Ba2Pt6AlAs (R-3m) was studied in DFT-r2SCAN, where its DOS at E_F with SOC equals 0.42 per eV per atom. SrAu12 (I4/mmm) was studied in DFT-r2SCAN, where its ⟨V_Bader⟩(Sr) equals 18.2 Å^3 and its ⟨V_Bader⟩(Au) equals 19.5 Å^3. FeNi4Pt4 (I4/mmm) was studied in DFT-r2SCAN, where its DOS at the Fermi level equals 0.56 per eV per atom. Ca5Rh2Ag2 (Cmce) was studied in DFT-r2SCAN, where its NN Rh–Rh separation equals 2.60 Å, its nearest-neighbour Ca–Rh distance equals 2.98 Å and its nearest-neighbour Ca–Ag distance equals 3.13 Å. Cs2Rb3TlBr6 (C2/m) was studied in r2SCAN+rVV10, where its energy separation between the two highest valence bands equals 0.46 eV. URhGa5 (P4/mmm) was studied in DFT-r2SCAN, where its DOS at E_F with SOC equals 0.23 per eV per atom. AgSb2TeS3 (R-3m) was studied in r2SCAN+rVV10, where its interband ε_2 at 0.5 eV equals 16, its interband ε_2 at 0.75 eV equals 6.0, its interband ε_2 at 1 eV equals 2.2, its interband ε_2 at 1.25 eV equals 2.5, its interband ε_2 at 1.5 eV equals 2.9 and its interband ε_2 at 2 eV equals 7.3. Y2Pd2In (Cmmm) was studied in DFT-r2SCAN, where its small-sphere absorption in water over the 400–700 nm range equals 20 μm²/μm³ and its small-sphere absorption in water over the 700–1350 nm range equals 6.3 μm²/μm³. PbY2I2 (P-3m1) was studied in r2SCAN+rVV10, where its nearest-neighbour Pb–Y distance equals 3.05 Å and its nearest-neighbour Y–I distance equals 3.18 Å. Y6As3P2Te (C2/m) was studied in DFT-r2SCAN, where its centroid of the occupied P 3p PDOS (E_F = 0) equals -2.89 eV, its number of 5s electrons per tellurium atom in filled states equals 1.6, its centroid of the occupied Te 5s PDOS (E_F = 0) equals -12.55 eV, its number of 5p electrons per tellurium atom in filled states equals 4.5 and its centroid of the occupied Te 5p PDOS (E_F = 0) equals -4.15 eV. Within DFT-HSE06, Cs2RbKV2O7 (C2/m) is found to have a calculated band-gap energy of 5.1 eV. SrPd4In2 (I4/mcm) was studied in DFT-r2SCAN, where its reflectivity at 450 nm equals 45 %, its reflectivity at 550 nm equals 55 %, its reflectivity at 633 nm equals 61 % and its reflectivity at 650 nm equals 61 %. Mg2Ag8Sn (C2/m) was studied in DFT-r2SCAN, where its ⟨V_Bader⟩(Mg) equals 6.4 Å^3, its ⟨V_Bader⟩(Ag) equals 20.6 Å^3 and its ⟨V_Bader⟩(Sn) equals 20.4 Å^3. Within DFT-r2SCAN, KScS2 (R-3m) is found to have a ⟨V_Bader⟩(K) of 20.2 Å^3, a ⟨V_Bader⟩(Sc) of 10.3 Å^3 and a ⟨V_Bader⟩(S) of 30.7 Å^3. Al2CO (I-42d) was studied in DFT-r2SCAN, where its electron eff. mass (ab plane) equals 0.38 m₀ and its m_e*[001] equals 0.41 m₀. Within DFT-r2SCAN, CeRhGe (Pnma) is found to have an interband ε_2 averaged over 800–2500 nm of 36. Y12Zn6Sn (Im-3) was studied in DFT-r2SCAN, where its NN Zn–Zn separation equals 2.44 Å, its nearest-neighbour Y–Zn distance equals 2.79 Å and its nearest-neighbour Y–Sn distance equals 3.52 Å. Ca5Ge2Te2 (Cmce) was studied in r2SCAN+rVV10, where its energy separation between the two highest valence bands equals 0.00 eV. Within DFT-r2SCAN, CaEu2Ag3Pb3 (P-6m2) is found to have a net magnetic moment μ of 0.0 μB per atom. Within DFT-r2SCAN, Sc2CO (C2/c) is found to have a Sc 3d PDOS at E_F (states/eV/Sc atom) of 0.032, a C 2p PDOS at E_F (states/eV/C atom) of 0.032 and an O 2p PDOS at E_F (states/eV/O atom) of 0.006. CsMnP4O12 (P21) was studied in r2SCAN+U, where its shear modulus of elasticity equals 23.5 GPa, its elastic modulus equals 57.9 GPa, its Poisson ratio (ν) equals 0.23, its mass density equals 3.22 g/cc, its bulk modulus equals 34.4 GPa and its Ranganathan–Ostoja-Starzewski anisotropy index equals 0.75. CuSbS3 (R-3) was studied in DFT-HSE06, where its calculated minimum vertical gap between the valence and conduction bands equals 0.93 eV, its calculated band gap in the presence of spin-orbit coupling equals 0.86 eV and its calculated smallest same-k valence-to-conduction gap with SOC equals 0.91 eV. Within r2SCAN+U+rVV10 shifted to the HSE06 gap, Tl3CaMn2Cl9 (P-3m1) is found to have a direct absorption edge (α = 1 μm⁻¹) of 5.17 eV, a calculated E_onset − E_g of 0.40 eV, a direct absorption edge (α = 10 μm⁻¹) of 5.85 eV, an α_dir(589 nm) of 0.00 per μm and a limiting efficiency of a 0.5-micrometre-thick solar cell based on the direct absorption spectrum of 0.0 %. Within r2SCAN+rVV10, CsNaTcO4 (I-4) is found to have a net magnetic moment μ of 0.0 μB per atom.